DFT results

Calculations on an O atom (bonded to 2 In and 2 Zn; 3.19 Å from the defect) at an O vacancy (charge +2; the missing O was bonded to 2 Ga and 1 Zn; nearest metals Ga at 2.3 Å, Zn at 2.6 Å, Ga at 3.0 Å, Ga at 3.4 Å and Zn at 3.4 Å) in InGaZnO₄ in the amorphous phase with HSE06 on r2SCAN geometries (remark: such values missed their lab check; a learned potential made the glass) yield a ¹⁷O NMR quadrupolar coupling parameter C_Q of 2.18 MHz.